Relaxed structures from a DFT study of the reaction AlH(CH3)2* → AlH(CH3)* + CH3* on Al/Rh-terminated RhAl(110) precovered with 7.9 CH3 per nm²

They can include metastable forms and reference structures, such as a clean host or a free molecule. Learned potentials proposed many of the starting structures, and made any amorphous part.

A slab (Al32C8H24Rh32), relaxed in rev-vdW-DF2 with the first 32 atoms held:
96
Lattice="10.3569 0 0 -3.4523 9.7646 0 0 0 25" pbc="T T F"
Rh 0.863 1.221 6
Al 3.452 1.221 6
Rh 6.042 1.221 6
Al 8.631 1.221 6
Al 0 3.662 6
Rh 2.589 3.662 6
Al 5.178 3.662 6
Rh 7.768 3.662 6
Rh -0.863 6.103 6
Al 1.726 6.103 6
Rh 4.315 6.103 6
Al 6.905 6.103 6
Al -1.726 8.544 6
Rh 0.863 8.544 6
Al 3.452 8.544 6
Rh 6.042 8.544 6
Al 0 0 8.114
Rh 2.589 0 8.114
Al 5.178 0 8.114
Rh 7.768 0 8.114
Rh -0.863 2.441 8.114
Al 1.726 2.441 8.114
Rh 4.315 2.441 8.114
Al 6.905 2.441 8.114
Al -1.726 4.882 8.114
Rh 0.863 4.882 8.114
Al 3.452 4.882 8.114
Rh 6.042 4.882 8.114
Rh -2.589 7.324 8.114
Al 0 7.324 8.114
Rh 2.589 7.324 8.114
Al 5.179 7.324 8.114
Rh 0.846 1.242 10.165
Rh 6.018 1.224 10.187
Al 8.628 1.214 10.23
Rh 2.589 3.68 10.234
Rh 7.784 3.655 10.174
Rh -0.815 6.056 10.205
Rh 4.332 6.099 10.214
Al 6.893 6.099 10.242
Al -1.741 8.543 10.201
Al 3.459 8.548 10.237
Rh 6.035 8.535 10.202
Rh 0.85 8.573 10.191
Al 3.442 1.202 10.268
Al 0.016 3.661 10.299
Al 5.18 3.655 10.272
Al 1.751 6.108 10.273
Rh 7.789 0.024 12.192
Rh -2.572 7.304 12.166
Rh 2.647 7.362 12.238
Al 1.722 2.396 12.306
Rh 4.279 2.37 12.346
Al 6.898 2.442 12.322
Rh 9.478 2.383 12.35
Rh 6.087 4.867 12.333
Al 0.014 7.332 12.255
Rh -0.94 9.653 12.28
Al 0.021 0.004 12.383
Al -1.696 4.852 12.358
Al 3.497 4.89 12.388
Rh 0.9 4.922 12.495
Al 1.695 9.754 12.544
Al 5.226 7.311 12.81
C 2.272 4.83 14.3
H -1.545 5.402 14.346
C -0.433 5.366 14.258
C 2.12 8.729 14.315
C -1.931 9.559 14.285
H 3.378 4.766 14.431
H 2.53 7.699 14.414
C 4.495 2.051 14.484
C 9.331 2.184 14.51
C 6.311 4.769 14.494
H 0.471 0.026 14.555
H -0.13 6.347 14.662
H -1.733 8.577 14.734
H 2.114 0.563 14.803
H 5.539 1.983 14.823
H 1.905 3.926 14.807
H 6.813 3.85 14.83
C 5.294 7.788 14.782
H 1.135 8.722 14.807
H 3.965 1.168 14.858
H 8.937 1.217 14.851
H -0.023 2.317 14.943
H 8.674 2.965 14.916
H 6.871 5.629 14.881
H 1.984 5.723 14.866
H 2.808 9.361 14.893
H 4.055 2.94 14.953
H -0.122 4.581 14.954
H 5.32 4.783 14.964
H 4.941 8.813 14.98
H 6.322 7.715 15.17
H 4.665 7.1 15.372
